First-principles data

A substitutional Ga impurity at the Zr site (GaZr) in t-zirconia was studied in DD-RSH-CAM (remark: this method missed its lab check), where its highest stable charge equals 1 e and its lowest stable charge equals -3 e.
Within HSE06, a substitutional Re impurity at the Mg site (ReMg) in magnesium oxide (remark: the carriers may be the host's own; a charge may not be stable) is found to have a highest stable charge of 4 e.
A substitutional Cr impurity at the Hf site (CrHf) in HZO in P-1, triclinic (an ordered alloy) was studied in HSE06 (remark: this method missed its lab check), where its highest stable charge equals 2 e and its lowest stable charge equals -2 e.
Y on Ta's site in ferroelectric LiTaO3 in R3c was studied in DD-RSH-CAM (remark: a further charge may be stable), where its highest stable charge equals 4 e and its lowest stable charge equals -2 e.
Within r2SCAN with HSE06 band edges, a substitutional C impurity at the Hf site (CHf) in ferroelectric orthorhombic hafnium oxide (remark: a further charge may be stable; the carriers may be the host's own; a charge may not be stable) is found to have a highest stable charge of 4 e.
Within DD-RSH-CAM, an interstitial B atom (B(i)) in aluminum nitride (remark: a lower state may be missing; this method missed its lab check) is found to have a highest stable charge of 3 e and a lowest stable charge of -3 e.
A substitutional H impurity at the O site (HO) in rutile titanium dioxide in P4_2/mnm, tetragonal was studied in HSE06 (remark: a further charge may be stable; this method missed its lab check), where its highest stable charge equals 1 e and its lowest stable charge equals 0.00 e.
In on Si's site in 3C-SiC in F-43m was studied in HSE06 (remark: a further charge may be stable; not checked against measurements), where its highest stable charge equals 0.00 e and its lowest stable charge equals -1 e.
Interstitial B in α-SnO in P4/nmm was studied in r2SCAN+rVV10 with HSE06 band edges (remark: a lower state may be missing; this method missed its lab check), where its highest stable charge equals 1 e and its lowest stable charge equals 0.00 e.
A substitutional Zn impurity at the In site (ZnIn) in bixbyite indium oxide (on the 24d site with 6 O neighbours at a mean 2.19 Å) was studied in DD-RSH-CAM (remark: a further charge may be stable; this method missed its lab check), where its highest stable charge equals 2 e and its lowest stable charge equals -1 e.
Within r2SCAN with HSE06 band edges, a substitutional Mo impurity at the Al site (MoAl) in InAl7N8 in Cm, monoclinic (an ordered alloy, on the 4b site with 4 N neighbours at a mean 1.90 Å) is found to have a highest stable charge of 3 e and a lowest stable charge of 0.00 e.
Within HSE06, an interstitial F atom (F(i)) in rutile germanium dioxide (remark: a lower state may be missing; a charge may not be stable; a further charge may be stable; this method missed its lab check) is found to have a highest stable charge of 1 e.
A substitutional Zr impurity at the B site (ZrB) in h-boron nitride was studied in DD-RSH-CAM (remark: this method missed its lab check), where its highest stable charge equals 1 e and its lowest stable charge equals -2 e.
A substitutional In impurity at the Be site (InBe) in alpha-beryllium oxide was studied in r2SCAN with HSE06 band edges (remark: a further charge may be stable; this method missed its lab check), where its highest stable charge equals 1 e and its lowest stable charge equals -3 e.
Within DD-RSH-CAM, a substitutional Si impurity at the Ta site (SiTa) in tantalum(V) nitride in Cmcm, orthorhombic (on the 8f site with 6 N neighbours at a mean 2.09 Å) (remark: a further charge may be stable; this method missed its lab check) is found to have a highest stable charge of 3 e and a lowest stable charge of -1 e.
Mo on Ti's site in tetragonal BaTiO3 in P4mm was studied in DD-RSH-CAM (remark: the perfect host is probably unstable at 0 K; a further charge may be stable), where its highest stable charge equals 2 e and its lowest stable charge equals -3 e.
Within r2SCAN with HSE06 band edges, a substitutional F atom (FC) in cubic diamond (carbon) (remark: a lower state may be missing; a further charge may be stable) is found to have a highest stable charge of 1 e.
Within r2SCAN with HSE06 band edges, a substitutional Mo impurity at the Y site (MoY) in YAG (YAG) is found to have a highest stable charge of 3 e and a lowest stable charge of -1 e.
Ge on Al's site in AlSb in F-43m was studied in DD-RSH-CAM (remark: this method missed its lab check), where its highest stable charge equals 1 e and its lowest stable charge equals -1 e.
A substitutional As impurity at the Al site (AsAl) in rhombohedral lanthanum aluminate was studied in r2SCAN with HSE06 band edges (remark: a further charge may be stable), where its highest stable charge equals 2 e and its lowest stable charge equals 0.00 e.
Within r2SCAN+rVV10 with HSE06 band edges, a substitutional Sn impurity at the As site (SnAs) in arsenic triselenide in C2/m, monoclinic (on the 4i site with 6 Se neighbours at a mean 2.68 Å) (remark: a further charge may be stable; this method missed its lab check) is found to have a highest stable charge of 1 e and a lowest stable charge of 0.00 e.
Within DD-RSH-CAM, an interstitial Fe atom (Fe(i)) in tungstenite (tungsten disulfide) in P6_3/mmc, hexagonal (remark: a lower state may be missing; this method missed its lab check) is found to have a highest stable charge of 2 e and a lowest stable charge of 0.00 e.
Within DD-RSH-CAM, a substitutional Ge impurity at the S site (GeS) in zinc-blende cadmium sulfide (remark: a further charge may be stable) is found to have a highest stable charge of 4 e and a lowest stable charge of -1 e.
Ba on Sc's site in ScAl7N8 in Cm (an ordered alloy) was studied in HSE06 (remark: a charge may not be stable; a further charge may be stable; not checked against measurements), where its highest stable charge equals 2 e.